Li$_{2}$GdSiN$_{3}$ in C2/m, #12, (2 0 $\bar{1}$) face by r2SCAN+rVV10 -> surface energy per unit area 1.0 J m⁻²
Ti$_{2}$Sb$_{3}$S$_{4}$ in P$\bar{1}$, #2 by r2SCAN+D4 -> density 4.51 g cm⁻³, energy above the lowest-energy combination of other phases 21 meV/atom, N(E$_{F}$) 0.26 per eV per atom
Zn3Ga2Al4Se12 in C2 by HSE06 -> theoretical band gap E$_{g}$ 2.8 eV
gallium molybdate in R$\bar{3}$, #148 by r2SCAN+U -> net spin moment 0.0 μB per atom
Ru2TiSi in Fm-3m, (311) surface by r2SCAN -> surface energy per unit area 3.1 J m⁻²
Fe$_{3}$PdB$_{2}$ in P$\bar{1}$, #2 by r2SCAN -> density 8.13 g cm⁻³, energy above the lowest-energy combination of other phases 103 meV/atom, energy of cohesion 5.22 eV atom⁻¹, N(E$_{F}$) 0.50 per eV per atom
BiSn$_{5}$Se$_{6}$ in Amm2, #38 by rev-vdW-DF2 -> E$_{form}$ -0.4 eV atom⁻¹
L10 PdAg, (1 0 0) face by r2SCAN+rVV10 -> work function Φ 4.8 eV
CaY$_{2}$V$_{2}$Si$_{3}$O$_{12}$ in I4$_{1}$/acd, #142 by r2SCAN -> atomic volume 11 Å³/atom
GeNb$_{2}$Mo$_{2}$S$_{8}$ in Cmce, #64, start: r²SCAN by G0W0 from r2SCAN -> minimum direct G0W0 band gap (r2SCAN starting point) 1.34 eV, E$_{g}$,dir − E$_{g}$ (G0W0 on r2SCAN) 0.37 eV
Ba$_{2}$ZrNbO$_{6}$ in R$\bar{3}$, #148 by DD-r2SCANH with spin-orbit coupling -> theoretical band gap E$_{g}$ 2.2 eV
Ho$_{2}$MgHfO$_{6}$ in P2$_{1}$/c, #14 by r2SCAN (remark: 4f moments left out) -> net spin moment 0.0 μB per atom
K$_{4}$WO$_{5}$ in I4, #79 by r2SCAN -> G-modulus 14 GPa, Young's modulus 36 GPa
MnU$_{2}$N$_{4}$ in I4/mmm, #139 by r2SCAN -> atomic volume 12 Å³/atom
HfTa$_{2}$WPbB$_{4}$ in Immm, #71 by r2SCAN -> atomic volume 13 Å³/atom
YCuO$_{2}$ in Pmmn, #59 by r2SCAN+U -> atomic volume 13 Å³/atom
Sr3GeO5 in Pa-3 by HSE06 -> theoretical band gap E$_{g}$ 5.3 eV
HgCdTe2 in I-42d, temperature: 300 by r2SCAN+rVV10 -> lattice thermal conductivity along the c axis at 300 K (BTE, r2SCAN) 0.66 W m-1 K-1
CsCu$_{6}$ in P$\bar{3}$m1, #164, spin-unpolarized by r2SCAN -> density 5.05 g cm⁻³, energy of cohesion 3.29 eV atom⁻¹, N(E$_{F}$) 0.463 per eV per atom
Hg$_{11}$Te$_{12}$ in P$\bar{4}$2m, #111 by r2SCAN+rVV10 -> G-modulus 9 GPa, Young's modulus 25 GPa
Y$_{2}$ThNi$_{9}$ in R$\bar{3}$m, #166 by r2SCAN -> G-modulus 57 GPa, Young's modulus 151 GPa
Li2BeO2 in I-42d by PBE0 -> atomic volume 8 Å³/atom
LiPd$_{2}$Al in Fm$\bar{3}$m, #225 by r2SCAN -> net spin moment 0.0 μB per atom
Mn$_{23}$B$_{2}$C$_{4}$ in Imm2, #44, (1 2 1) face by r2SCAN -> surface energy per unit area 1.9 J m⁻²
La$_{4}$Ga$_{3}$IrO$_{12}$ in P2$_{1}$/c, #14 by HSE06 -> theoretical band gap E$_{g}$ 4.1 eV
Pb$_{6}$Y$_{2}$HfSn$_{2}$Te$_{13}$ in P$\bar{1}$, #2, (1 $\bar{3}$ 0) face by r2SCAN+rVV10 -> surface energy per unit area 0.3 J m⁻²
KCu3Ni3Sc(P2O7)4 in P1 by r2SCAN+U -> maximum on-site magnetic moment 1.74 μ_B, μ$_{0M}$ 0.02 T, energy change from FM to the most stable non-FM ordering -6 meV per magnetic atom
LiTa3Os4 in I4/mmm by r2SCAN -> bulk modulus 269 GPa
aluminum antimonide, (3 3 1) face by r2SCAN (remark: may be polar) -> surface energy per unit area 0.9 J m⁻²
RbInO2 in Pbca by HSE06 -> net spin moment 0.0 μB per atom
ZnGaPS in R3m by r2SCAN -> bulk modulus 82 GPa
BaAg$_{2}$GeS$_{4}$ in P3$_{1}$21, #152 by r2SCAN+rVV10 -> E$_{form}$ -0.9 eV atom⁻¹